Relaxed structures from a DFT study of one H2O molecule in amorphous La2Si2O7

They can include metastable forms, forms that only their symmetry keeps from distorting, and reference structures, such as a clean host or a free molecule. Many lattices were held, and may come from another functional. Learned potentials proposed many of the starting structures, and made any amorphous part.

A cell of the film with one added H2O (2 H, 20 La, 71 O and 20 Si atoms), relaxed in r2SCAN+rVV10:
113
Lattice="11.8269 -0.1896 -0.4347 -0.1991 11.0832 0.3887 -0.4164 0.3654 11.9932" pbc="T T T"
Si 11.695 5.068 -0.232
La 5.776 4.357 0.145
O 5.058 -0.013 0.153
O 3.395 4.305 0.326
O 10.59 5.866 0.616
O 0.707 4.011 0.87
La 0.48 1.32 0.969
O 4.86 6.647 0.969
La 7.266 9.891 1.074
Si 2.304 4.021 1.446
O 9.436 8.6 1.416
O 10.29 1.09 1.56
H 9.31 0.857 1.7
O 6.247 2.715 1.934
O 2.363 2.469 1.96
O 11.552 9.887 2.04
O 7.932 0.685 2.066
O 1.939 11.024 2.093
La 4.277 0.929 2.246
O 6.999 7.788 2.154
O 1.399 8.301 2.196
La 8.929 6.228 2.346
Si 5.731 6.821 2.35
H 10.641 1.411 2.453
O 6.297 5.337 2.633
Si 7.559 2.131 2.714
O 8.867 3.193 2.73
Si 10.294 9.061 2.731
O 2.273 4.898 2.804
Si 1.433 9.745 2.997
O 5.636 9.99 3.019
O 11.417 2.242 3.443
O 10.813 4.893 3.352
O 4.688 7.436 3.422
O 10.777 7.635 3.374
Si 10.273 3.388 3.653
La 1.011 6.623 3.686
O 3.156 9.621 3.655
Si 4.641 9 3.848
O 9.43 9.892 3.81
O 4.12 2.204 4.149
O 7.163 1.838 4.269
La 2.034 3.013 4.565
O 0.953 9.846 4.604
La 5.706 3.935 4.653
O 8.569 6.34 4.748
La 7.231 10.422 4.917
O 9.813 3.43 5.204
O 5.011 9.216 5.41
O 3.598 4.635 5.507
O 2.562 7.142 5.675
La 10.966 10.472 5.656
O 1.044 5.082 5.815
O 6.16 6.159 5.968
Si 7.659 6.8 6.02
La 10.515 5.491 6.093
Si 2.531 5.621 6.245
La 2.774 9.498 6.223
O 7.55 8.413 6.273
O 8.864 11.028 6.335
O 7.069 3.515 6.617
O 11.475 1.38 6.664
La 9.034 2.03 6.872
O 2.151 2.409 6.871
O 8.511 6.206 7.321
O 10.463 8.933 7.349
O 6.782 0.217 7.456
O 1.205 10.813 7.48
Si 1.169 1.297 7.555
O 3.873 11.069 7.628
O 2.94 5.544 7.835
Si 5.325 0.664 7.922
O 5.181 2.342 7.932
La 5.005 6.957 7.868
Si 6.411 3.445 8.061
O 10.282 3.947 8.052
O -0.157 6.845 8.345
La 8.303 9.56 8.32
O 3.116 8.393 8.37
Si 11.059 8.022 8.542
O 9.611 0.459 8.663
O 5.897 4.787 8.769
La 3.038 3.332 8.916
O 7.616 2.777 9.024
O 1.723 1.344 9.11
O 6.812 7.742 9.202
Si 11.309 3.77 9.28
O 4.941 0.389 9.54
O 1.014 4.407 9.576
La 8.409 5.686 9.597
O 9.838 7.753 9.621
La 2.497 10.215 9.687
La 1.821 6.745 9.774
O 11.355 2.236 9.856
O 0.417 8.903 9.877
Si 10.301 0.969 9.981
O 4.285 6.516 10.433
O 10.556 4.697 10.463
Si 7.804 2.494 10.66
O 4.508 2.731 10.799
Si 6.901 8.123 10.795
Si 5.126 1.251 10.932
O 9.199 1.741 10.938
O 7.855 9.411 10.937
O 6.753 1.343 11.12
O 10.919 10.976 11.243
O 7.567 3.923 11.321
O 2.809 8.52 11.339
O 5.46 8.741 11.344
O 7.252 6.719 11.535
Si 4.173 7.728 11.521
O 0.473 6.761 11.725
La 11.021 8.625 11.805

A cell of the film (20 La, 70 O and 20 Si atoms), relaxed in r2SCAN+rVV10:
110
Lattice="11.8269 -0.1896 -0.4347 -0.1991 11.0832 0.3887 -0.4164 0.3654 11.9932" pbc="T T T"
O 5.004 0.032 0.129
La 5.734 4.353 0.113
O 3.262 4.484 0.172
O 10.418 5.889 0.463
O 0.568 4.088 0.856
O 4.895 6.662 0.912
La 7.373 9.991 1.164
Si 2.207 4.129 1.315
O 9.522 8.681 1.427
La 0.05 1.5 1.514
O 8.344 0.83 1.777
O 2.297 2.567 1.78
O 6.329 2.652 1.769
O 7.035 7.791 2.11
O 1.012 8.661 2.124
La 4.149 0.941 2.169
La 8.887 6.176 2.326
Si 5.75 6.849 2.298
O 1.789 0.305 2.476
Si 7.694 2.108 2.512
O 8.883 3.337 2.608
O 6.275 5.347 2.601
O 2.202 5.001 2.695
O 11.252 10.208 2.783
Si 10.092 9.03 2.901
O 5.646 10.093 3.005
O 11.394 2.308 3.122
Si 1.208 9.846 3.24
O 10.848 4.948 3.316
O 4.694 7.506 3.327
Si 10.286 3.432 3.534
O 10.66 7.614 3.472
O 3.112 9.643 3.52
La 1.03 6.782 3.679
Si 4.612 9.068 3.756
O 8.975 9.654 3.884
O 4.175 2.263 4.001
O 7.267 1.781 4.061
La 2.082 3.067 4.425
La 5.812 3.889 4.595
O 8.528 6.273 4.747
O 0.982 9.293 4.78
O 9.899 3.359 5.102
La 7.092 10.453 5.091
O 4.978 9.232 5.33
O 3.654 4.554 5.457
O 2.735 7.091 5.614
La 10.913 10.353 5.556
O 1.109 5.125 5.718
La 10.543 5.47 6.029
O 6.158 6.053 5.983
Si 7.647 6.728 6.041
Si 2.619 5.585 6.185
La 2.821 9.397 6.253
O 7.457 8.322 6.381
O 8.891 10.969 6.41
O 11.485 1.302 6.461
O 7.165 3.393 6.574
O 2.148 2.356 6.707
La 9.199 1.999 6.894
O 8.539 6.117 7.311
O 10.473 8.834 7.255
O 1.183 10.748 7.347
Si 1.175 1.238 7.385
O 3.853 11.091 7.603
O 2.992 5.501 7.789
O 6.562 11.197 7.833
Si 5.326 0.627 7.918
O 5.259 2.308 7.926
O 10.439 3.875 7.944
La 5.062 6.937 7.885
Si 6.508 3.395 8.025
O -0.075 6.794 8.31
O 3.132 8.363 8.384
La 8.364 9.531 8.351
Si 11.103 7.965 8.465
O 6.01 4.758 8.711
O 9.731 0.41 8.828
La 3.035 3.264 8.794
O 1.666 1.32 8.954
O 7.716 2.754 9.018
Si 11.38 3.763 9.244
O 6.871 7.744 9.247
O 4.903 0.37 9.525
O 9.861 7.72 9.531
O 1.09 4.389 9.558
La 8.375 5.671 9.608
La 2.452 10.206 9.653
La 1.869 6.696 9.831
O 0.408 8.913 9.813
O 11.392 2.273 9.902
Si 10.376 1.016 10.145
O 10.576 4.752 10.339
O 4.363 6.57 10.379
Si 7.813 2.491 10.675
O 4.501 2.743 10.736
Si 6.956 8.117 10.848
Si 5.113 1.259 10.9
O 6.753 1.313 11.042
O 8.013 9.325 11.004
O 9.236 1.821 11.066
O 7.522 3.925 11.298
O 2.861 8.543 11.31
O 5.529 8.8 11.341
Si 4.244 7.778 11.476
O 7.219 6.687 11.57
O 10.915 11.109 11.578
Si 11.191 5.5 11.689
O 0.402 6.842 11.727
La 10.807 8.671 11.677

A cell of the film with one added H2O (2 H, 20 La, 71 O and 20 Si atoms), relaxed in r2SCAN+rVV10:
113
Lattice="11.8146 0.2902 0.0813 0.3112 12.132 0.1225 0.0809 0.1179 11.0929" pbc="T T T"
O 7.299 2.533 0.145
O 2.661 10.689 0.185
O 6.6 8.074 0.394
La 8.643 6.904 0.526
O 3.971 8.398 0.601
O 11.236 2.071 0.692
Si 5.23 7.285 0.731
O 11.046 11.323 0.669
O 9.428 9.251 0.8
La 3.593 3.249 1.032
O 1.166 3.637 1.13
Si 3.687 9.93 1.175
O 8.086 12.038 1.282
O 7.472 5.013 1.425
O 5.051 10.752 1.397
La 0.83 5.932 1.463
Si 7.225 3.408 1.555
La 1.008 12.031 1.804
O 5.766 2.946 2.109
O 3.104 5.276 2.326
O 5.277 6.851 2.317
La 5.758 0.46 2.53
O 1.098 7.787 2.615
O 2.882 9.764 2.614
O 8.365 3.017 2.674
O 10.414 0.803 2.788
O 3.468 1.255 2.833
O 7.284 10.001 2.845
O 8.394 7.498 2.894
La 9.648 11.034 2.888
O 10.972 5.559 3.138
Si 4.183 6.044 3.236
O 0.312 10.246 3.265
Si 1.468 9.126 3.371
O 0.981 1.532 3.487
H 8.097 1.692 3.473
La 10.696 2.873 3.468
Si 7.651 8.708 3.712
O 7.826 0.802 3.881
La 7.602 5.563 3.892
Si 2.417 1.047 4.077
O 5.108 4.931 4.077
O 3.652 7.104 4.3
O 6.479 8.051 4.59
La 4.508 9.419 4.56
Si 10.907 5.835 4.755
O 8.862 9.291 4.771
O 5.649 11.58 4.786
O 2.678 11.673 4.785
H 7.631 0.862 4.883
O 1.972 8.98 4.91
O 9.522 5.052 5.176
O 10.742 7.424 5.222
O 2.676 2.049 5.379
O 0.474 5.044 5.38
Si 5.224 4.421 5.645
O 5.059 2.805 5.786
Si 9.653 8.413 5.912
O 10.472 2.681 5.995
O 6.767 4.717 6.025
O 7.159 0.625 6.28
La 2.428 6.922 6.305
Si 6.096 11.946 6.283
O 10.739 12.056 6.272
La 1.138 10.686 6.433
Si 3.852 2.006 6.516
O 4.148 5.144 6.585
O 8.58 7.475 6.729
O 4.502 0.535 6.913
Si 10.691 1.345 6.906
O 4.232 9.027 6.879
O 10.334 9.386 6.983
La 0.91 3.415 7.084
O 6.42 10.533 7.112
O 0.395 1.094 7.365
La 8.569 3.813 7.456
O 1.213 8.443 7.594
La 8.921 11.337 7.645
O 3.134 2.477 7.86
Si 5.429 9.427 7.901
O 9.547 1.384 8.094
O 10.583 5.075 8.137
O 1.39 5.517 8.077
Si 7.87 7.387 8.214
O 6.405 8.128 8.173
O 2.282 11.018 8.378
O 7.611 5.842 8.591
La 11.27 7.562 8.643
O 3.454 6.875 8.686
O 6.457 3.13 8.807
La 5.294 5.26 8.825
La 3.249 0.38 9.307
O 8.854 8.054 9.313
O 4.971 10.121 9.284
Si 2.353 5.844 9.365
La 2.455 9.036 9.507
O 7.07 0.597 9.584
O 0.263 3.449 9.709
Si 10.627 4.579 9.697
O 9.411 3.563 9.853
O 9.494 10.975 9.867
Si 6.398 2.023 9.992
O 3.089 4.575 10.021
O 11.655 9.306 10.187
O 1.449 6.793 10.33
O 4.921 1.805 10.646
La 9.372 1.244 10.707
O 10.675 5.866 10.702
O 1.983 1.663 10.905
O 5.138 6.099 10.941
Si 10.523 10.191 10.897
Si 0.754 2.708 11.095
La 7.244 10.489 11.13

A cell of the film with one added H2O (2 H, 20 La, 71 O and 20 Si atoms), relaxed in r2SCAN+rVV10:
113
Lattice="11.8146 0.2902 0.0813 0.3112 12.132 0.1225 0.0809 0.1179 11.0929" pbc="T T T"
Si 0.502 2.495 0.128
O 7.087 2.514 0.232
O 3.945 8.605 0.25
O 6.582 8.313 0.329
La 8.497 6.88 0.513
Si 5.188 7.512 0.558
O 10.905 11.226 0.676
O 11.145 1.876 0.837
O 9.999 8.79 0.764
La 3.431 3.096 1.04
Si 3.541 10.041 0.998
O 1.026 3.499 1.292
O 4.896 10.854 1.276
La 0.638 5.81 1.409
O 7.864 11.74 1.42
O 7.33 4.924 1.552
Si 6.992 3.332 1.682
La 0.864 11.905 1.885
O 5.516 2.827 2.144
O 3.199 5.204 2.177
O 5.047 7.222 2.165
O 2.774 9.735 2.425
La 5.696 0.356 2.614
O 2.987 1.187 2.592
O 1.306 7.508 2.621
La 9.571 10.412 2.635
O 8.093 2.812 2.778
O 8.34 7.684 2.786
Si 4.213 6.093 3.035
O 10.034 0.304 3.149
O 10.725 5.782 3.141
O 11.991 10.162 3.134
Si 1.488 8.949 3.23
O 6.811 9.886 3.388
H 0.318 2.781 3.651
O 5.377 5.197 3.823
La 7.948 5.481 3.84
Si 7.556 8.562 3.907
Si 2.783 0.458 4.034
O 3.6 6.997 4.208
O 1.583 11.989 4.224
H 0.479 1.358 4.339
O 4.327 11.549 4.327
La 4.644 9.168 4.365
O 11.799 2.521 4.465
O 6.786 0.613 4.608
La 9.23 1.733 4.571
Si 10.97 5.809 4.74
O 6.64 7.587 4.763
O 2.035 8.995 4.77
O 8.856 9.211 4.797
O 4.591 3.187 5.207
O 0.637 5.129 5.224
O 2.747 1.452 5.344
O 10.807 7.391 5.301
Si 5.326 4.623 5.369
O 9.741 4.904 5.361
O 6.896 4.4 5.727
Si 9.732 8.423 5.921
Si 6.451 0.546 6.183
Si 3.877 2.188 6.237
La 2.382 6.8 6.16
La 0.937 10.475 6.256
O 4.489 5.47 6.446
O 10.867 12.293 6.573
O 5.021 1.121 6.732
O 4.651 9.26 6.691
O 7.803 1.203 6.803
O 8.733 7.519 6.825
O 10.441 9.503 6.87
O 6.703 11.095 6.86
O 10.324 2.666 6.978
La 0.662 3.508 7.009
O 1.218 8.358 7.41
O 3.12 2.765 7.529
Si 10.9 1.28 7.619
La 8.422 3.99 7.594
Si 5.695 9.986 7.652
O 0.659 1.238 7.783
La 9.072 11.279 7.898
O 2.295 10.965 8
O 1.306 5.496 8.051
Si 7.843 7.596 8.209
O 6.909 8.964 8.204
O 10.477 5.185 8.325
O 7.151 6.16 8.356
O 3.332 6.891 8.632
La 11.237 7.54 8.64
O 6.46 3.233 8.834
La 5.048 5.165 8.81
O 10.088 0.756 8.907
La 2.851 0.638 8.984
O 5.061 10.679 8.975
La 2.426 9.125 9.288
Si 2.211 5.919 9.357
O 8.933 7.833 9.38
O 7.115 0.708 9.62
O 11.652 9.639 9.747
Si 10.494 4.564 9.844
O 9.255 3.557 9.925
Si 6.311 2.082 9.966
O 11.912 3.714 9.957
O 2.919 4.693 10.113
O 9.155 10.65 10.106
O 1.267 6.9 10.255
O 4.763 1.837 10.389
O 5.249 6.305 10.795
Si 10.536 10.081 10.813
La 6.79 10.69 10.777
O 1.841 1.654 10.87
O 10.564 5.8 10.904
La 9.183 1.195 11.071
O 2.559 10.891 11.124

A cell of the film with one added H2O (2 H, 20 La, 71 O and 20 Si atoms), relaxed in r2SCAN+rVV10:
113
Lattice="11.8146 0.2902 0.0813 0.3112 12.132 0.1225 0.0809 0.1179 11.0929" pbc="T T T"
O 7.086 2.543 0.127
Si 0.444 2.617 0.092
O 4.019 8.725 0.224
O 2.49 10.891 0.17
La 8.392 6.831 0.303
O 6.609 8.408 0.407
Si 5.221 7.597 0.578
O 10.882 11.262 0.62
O 9.951 8.812 0.746
O 11.062 2.018 0.772
Si 3.607 10.128 1.046
La 3.351 3.259 1.087
O 0.935 3.721 1.162
O 4.935 10.977 1.319
O 7.908 11.838 1.385
O 7.39 4.877 1.453
La 0.445 5.947 1.51
Si 6.979 3.317 1.572
La 0.813 12.078 1.913
O 5.468 2.956 2.03
O 3.061 5.372 2.223
O 4.993 7.275 2.17
O 2.918 9.64 2.443
O 8.235 7.449 2.521
La 5.787 0.541 2.574
La 9.61 10.537 2.619
O 3.099 1.396 2.65
O 7.94 2.627 2.687
O 1.212 7.566 2.906
O 0.277 9.974 2.926
O 10.148 0.407 3.114
Si 4.118 6.208 3.086
O 10.59 5.725 3.192
O 6.984 9.853 3.208
Si 1.567 9.083 3.286
Si 7.619 8.444 3.628
La 7.761 5.414 3.733
O 5.214 5.212 3.864
Si 2.864 0.531 3.995
O 1.716 11.983 4.096
O 4.445 11.641 4.24
O 3.622 7.164 4.269
La 4.799 9.298 4.267
H 0.792 7.103 4.374
O 9.043 8.901 4.445
O 6.645 7.579 4.548
O 6.876 0.482 4.614
La 9.162 1.739 4.574
Si 10.625 5.275 4.74
O 2.157 9.258 4.801
O 9.418 4.154 4.935
O 4.485 3.174 5.224
O 0.177 4.419 5.251
Si 5.224 4.607 5.406
O 0.587 7.04 5.361
O 2.786 1.295 5.463
O 9.819 6.554 5.572
O 6.79 4.384 5.734
H 12.018 8.195 5.693
Si 9.461 8.127 5.813
Si 6.55 0.411 6.2
Si 3.936 2.099 6.285
La 1.31 10.838 6.299
O 4.467 5.453 6.545
La 2.83 7.265 6.457
O 10.961 12.175 6.55
O 10.544 9.026 6.597
O 5.157 1.096 6.699
O 8.127 8.176 6.722
O 4.604 9.3 6.702
O 7.932 1.007 6.803
O 10.375 2.617 6.919
O 6.744 10.966 6.894
La 0.821 3.533 7.208
La 8.429 3.944 7.49
O 1.307 8.627 7.526
Si 10.92 1.234 7.567
O 3.228 2.676 7.604
O 0.686 1.166 7.743
Si 5.604 10.025 7.741
La 9.267 11.014 7.803
O 1.456 5.687 8.05
O 10.509 5.213 8.215
Si 7.685 7.738 8.217
O 2.438 11.055 8.194
O 7.21 6.206 8.338
La 11.315 7.555 8.506
O 6.573 8.925 8.546
O 6.474 3.248 8.735
O 10.087 0.67 8.826
La 5.102 5.183 8.889
O 3.431 7.083 8.87
O 5.026 10.894 8.975
La 2.944 0.712 9.144
O 8.963 7.967 9.184
Si 2.27 6.055 9.44
La 2.238 9.261 9.516
O 7.023 0.731 9.584
Si 10.478 4.609 9.739
O 11.508 9.685 9.655
O 9.236 3.603 9.8
O 11.897 3.743 9.846
Si 6.279 2.127 9.896
O 2.975 4.773 10.104
O 9.092 10.697 10.07
O 1.25 6.951 10.342
O 4.733 2.014 10.372
O 10.54 5.832 10.806
O 5.41 6.37 10.838
Si 10.455 10.105 10.799
La 6.772 10.744 10.757
La 9.165 1.205 10.945
O 1.805 1.766 10.95

A cell of the film with one added H2O (2 H, 20 La, 71 O and 20 Si atoms), relaxed in r2SCAN+rVV10:
113
Lattice="11.8146 0.2902 0.0813 0.3112 12.132 0.1225 0.0809 0.1179 11.0929" pbc="T T T"
Si 0.483 2.504 0.13
O 7.021 2.679 0.184
O 4.122 8.684 0.255
La 8.51 6.87 0.632
Si 5.371 7.633 0.645
O 6.734 8.502 0.634
O 10.853 11.25 0.629
O 11.095 1.934 0.844
O 9.998 8.813 0.793
Si 3.655 10.121 0.98
La 3.435 3.058 1.081
O 1.037 3.542 1.237
O 4.935 11.061 1.154
La 0.709 5.816 1.396
O 7.907 11.731 1.404
Si 7.013 3.269 1.734
O 7.453 4.844 1.805
La 0.836 11.96 1.908
O 5.523 2.828 2.21
O 3.216 5.17 2.216
O 5.088 7.16 2.186
O 1.586 7.546 2.426
O 3.022 9.77 2.456
O 2.99 1.206 2.629
O 8.084 2.403 2.6
La 9.486 10.458 2.592
La 5.753 0.37 2.653
O 8.343 7.749 2.915
O 0.353 9.792 2.88
Si 4.22 6.073 3.069
Si 1.728 8.949 3.128
O 10.856 6.076 3.294
O 10.465 12.38 3.339
O 6.716 9.919 3.389
H 10.875 7.555 3.662
H 11.451 9.198 3.7
O 5.36 5.164 3.894
Si 2.791 0.416 4.033
La 7.824 5.617 4.019
Si 7.526 8.667 3.984
O 10.87 8.448 4.179
O 1.666 11.814 4.154
O 3.631 6.974 4.253
O 4.398 11.575 4.341
La 4.656 9.193 4.475
La 9.198 1.703 4.562
O 6.889 0.493 4.664
O 2.094 8.947 4.717
Si 10.816 5.57 4.847
O 6.634 7.667 4.861
O 8.722 9.402 4.881
O 9.726 4.343 4.953
O 4.485 3.109 5.197
O 2.697 1.323 5.411
Si 5.274 4.505 5.409
O 0.447 5.098 5.472
O 6.844 4.246 5.749
O 9.967 6.8 5.665
Si 9.846 8.479 5.708
Si 6.521 0.455 6.241
La 2.426 6.768 6.213
La 1.083 10.511 6.213
Si 3.865 2.069 6.258
O 4.468 5.372 6.497
O 10.837 9.481 6.519
O 10.973 12.259 6.577
O 5.077 1.063 6.709
O 7.876 1.118 6.847
O 4.611 9.27 6.789
O 10.426 2.635 6.965
O 6.748 11.013 6.963
O 8.831 8.373 7.124
La 0.778 3.459 7.267
O 1.303 8.297 7.443
O 3.137 2.636 7.57
La 8.437 3.85 7.593
Si 10.925 1.232 7.652
La 9.254 11.042 7.736
Si 5.655 9.983 7.762
O 0.665 1.191 7.932
O 7.285 6.227 7.947
O 1.389 5.5 8.131
O 2.303 10.939 8.067
Si 7.856 7.704 8.245
O 10.489 5.184 8.328
La 11.213 7.539 8.55
O 6.711 8.901 8.489
O 3.413 6.934 8.695
O 6.428 3.295 8.796
La 5.22 5.361 8.826
O 10.026 0.702 8.874
O 5 10.784 9.009
La 2.881 0.584 9.073
La 2.4 9.121 9.349
Si 2.297 5.955 9.418
O 8.853 7.643 9.52
O 7.062 0.8 9.677
O 11.584 9.603 9.696
O 9.251 3.563 9.901
O 11.91 3.708 9.935
Si 10.488 4.582 9.854
Si 6.254 2.174 9.967
O 9.134 10.57 10.004
O 3.066 4.774 10.184
O 1.302 6.913 10.284
O 4.709 1.935 10.381
La 6.818 10.735 10.703
O 5.695 6.507 10.772
Si 10.5 10.078 10.794
O 1.805 1.626 10.919
La 9.134 1.243 11.041
O 10.579 5.763 10.961
O 2.555 10.863 11.171

A cell of the film (20 La, 70 O and 20 Si atoms), relaxed in r2SCAN+rVV10:
110
Lattice="11.8146 0.2902 0.0813 0.3112 12.132 0.1225 0.0809 0.1179 11.0929" pbc="T T T"
Si 0.591 2.575 0.12
O 7.222 2.533 0.155
O 2.643 10.749 0.165
O 6.601 8.186 0.378
La 8.564 6.902 0.495
O 3.98 8.493 0.519
O 10.995 11.336 0.604
Si 5.229 7.381 0.678
O 9.458 9.226 0.721
O 11.153 2.064 0.836
La 3.547 3.185 1.094
Si 3.688 10.002 1.146
O 1.151 3.579 1.251
O 8.027 12.006 1.33
O 7.404 5.005 1.441
O 5.044 10.834 1.393
La 0.799 5.868 1.461
Si 7.173 3.396 1.581
La 0.966 11.973 1.783
O 5.711 2.907 2.123
O 3.153 5.267 2.306
O 5.239 6.972 2.263
La 5.816 0.475 2.574
O 1.142 7.732 2.558
O 2.889 9.759 2.578
O 8.301 3.003 2.698
La 9.666 10.765 2.742
O 3.437 1.201 2.83
O 10.217 0.616 2.91
O 8.371 7.529 2.877
O 7.236 10.018 2.954
O 10.946 5.49 3.162
Si 4.222 6.084 3.191
O 0.313 10.159 3.199
Si 1.498 9.069 3.319
O 0.916 1.36 3.504
La 10.541 2.667 3.57
Si 7.614 8.686 3.76
La 7.735 5.505 3.878
O 5.215 5.014 4.015
Si 2.391 0.952 4.074
O 3.666 7.105 4.28
La 4.523 9.431 4.55
O 6.465 8.013 4.642
Si 10.95 5.78 4.771
O 8.863 9.265 4.782
O 2.72 11.578 4.788
O 5.645 11.629 4.757
O 1.971 8.918 4.864
O 9.601 4.96 5.249
O 10.73 7.382 5.177
O 2.625 1.962 5.377
O 0.545 5.088 5.401
O 5.005 2.853 5.62
Si 5.289 4.456 5.569
Si 9.676 8.38 5.898
O 6.846 4.644 5.956
O 7.254 0.63 6.141
O 10.643 2.665 6.16
Si 6.159 12.015 6.232
La 2.466 6.882 6.287
Si 3.868 2.046 6.439
La 1.161 10.564 6.402
O 4.256 5.201 6.542
O 10.936 12.103 6.47
O 8.619 7.438 6.722
O 4.577 0.622 6.883
O 4.254 9.063 6.873
O 10.376 9.375 6.938
La 0.923 3.461 7.136
O 6.443 10.591 7.065
Si 10.821 1.374 7.15
La 8.59 3.811 7.473
La 8.954 11.382 7.542
O 1.255 8.407 7.565
O 0.456 1.21 7.764
O 3.197 2.593 7.785
Si 5.466 9.489 7.869
O 1.395 5.525 8.122
O 6.463 8.21 8.142
O 9.548 1.404 8.194
O 10.585 5.083 8.205
Si 7.871 7.379 8.19
O 2.316 10.991 8.31
O 7.55 5.84 8.543
La 11.286 7.559 8.646
O 3.461 6.866 8.694
O 6.48 3.122 8.774
La 5.257 5.2 8.831
La 3.071 0.501 9.219
O 8.878 7.992 9.3
O 5.024 10.175 9.264
Si 2.35 5.875 9.41
La 2.501 9.05 9.479
O 7.034 0.616 9.604
O 0.218 3.478 9.847
Si 10.598 4.607 9.772
O 9.416 10.983 9.812
O 9.369 3.606 9.932
Si 6.346 2.041 9.973
O 3.061 4.612 10.106
O 11.661 9.397 10.064
O 1.441 6.844 10.348
O 4.839 1.858 10.558
La 9.304 1.266 10.738
O 10.655 5.91 10.758
Si 10.493 10.211 10.791
O 5.208 6.208 10.867
O 1.876 1.632 10.959
La 7.148 10.563 10.999

A cell of the film with one added H2O (2 H, 20 La, 71 O and 20 Si atoms), relaxed in r2SCAN+rVV10:
113
Lattice="11.5944 0.433 0.0442 0.4232 11.7853 0.2698 0.0379 0.2659 11.5464" pbc="T T T"
O 1.821 0.675 0.112
O 2.533 7.459 0.209
Si 10.641 8.481 0.366
O 5.377 1.477 0.456
La 7.955 1.913 0.509
O 9.499 9.693 0.474
O 5.086 6.178 0.714
Si 4.448 2.738 0.814
Si 0.263 3.854 0.869
O 10.361 4.872 1.044
Si 6.171 4.979 1.142
Si 10.062 11.133 1.201
O 1.457 4.898 1.283
Si 1.755 1.395 1.529
O 3.144 2.278 1.743
O 0.549 2.484 1.802
O 5.2 3.816 1.822
O 10.887 7.762 1.782
La 6.929 10.141 1.901
O 8.675 11.652 1.93
O 4.404 10.687 1.961
O 7.098 5.687 2.249
O 11.15 10.777 2.29
O 8.437 3 2.378
La 1.659 7.094 2.457
O 1.629 0.343 2.716
La 9.505 6.161 2.941
O 8 8.393 3.102
H 6.149 1.294 3.185
O 6.083 0.334 3.321
O 3.493 8.406 3.286
Si 4.181 9.857 3.313
O 3.316 5.756 3.69
La 2.483 3.752 3.763
La 5.386 6.712 3.777
O 5.646 9.474 3.917
Si 8.457 3.091 3.972
O 0.227 5.158 4.007
O 0.888 8.415 4.122
La 10.772 10.132 4.442
O 6.938 2.661 4.541
O 8.835 4.553 4.546
Si 2.232 11.798 4.545
H 6.007 12.035 4.453
O 3.452 10.684 4.571
O 9.377 1.934 4.679
Si 8.129 8.516 4.74
O 4.301 2.969 4.964
O 2.053 1.377 5.114
O 9.516 7.727 5.057
O 0.905 11.187 5.187
O 6.045 5.029 5.29
O 8.138 10.053 5.309
Si 5.766 3.457 5.42
O 6.926 7.687 5.488
Si 0.295 5.275 5.627
La 2.29 8.488 5.886
La 7.691 0.666 6.027
La 11.209 1.878 6.137
O 1.351 4.006 6.064
O 5.801 11.952 6.13
O 1.077 6.565 6.189
La 5.707 9.739 6.408
O 10.569 5.498 6.575
La 8.128 5.816 6.636
O 10.321 11.56 6.71
La 3.762 1.39 6.92
O 5.982 2.803 6.918
O 11.841 9.458 6.913
O 4.271 7.714 7.061
O 3.179 10.484 7.404
O 9.415 2.065 7.714
Si 1.64 3.811 7.727
Si 11.101 10.617 7.762
O 0.789 2.432 7.954
O 3.232 3.579 8.028
O 5.94 5.862 8.086
La 11.207 7.427 8.143
Si 5.261 7.306 8.287
O 6.303 8.574 8.37
O 0.705 11.131 8.435
O 7.58 11.342 8.373
O 7.989 4.241 8.538
O 8.918 7.013 8.52
O 1.118 5.054 8.596
Si 2.34 10.887 8.709
O 10.23 9.835 8.838
Si 8.694 2.836 8.898
O 2.427 0.5 9.037
La 5.541 3.792 9.048
O 5.062 0.994 9.058
O 1.48 7.568 9.434
O 7.423 1.894 9.484
Si 6.993 12.24 9.578
La 8.193 9.192 9.689
O 4.61 7.209 9.835
O 2.566 9.896 10.033
La 0.16 1.495 10.074
O 9.561 3.172 10.229
La 2.418 5.522 10.54
La 8.887 5.686 10.49
Si 1.779 8.575 10.646
O 10.131 7.726 10.791
O 0.675 3.665 10.903
O 7.144 7.325 10.878
O 7.041 11.367 10.943
O 4.02 3.791 11.018
Si 5.559 7.625 11.167
La 4.352 11.531 11.204
O 10.015 0.753 11.382
O 6.938 4.507 11.422
O 0.415 9.123 11.351
O 5.445 9.16 11.628
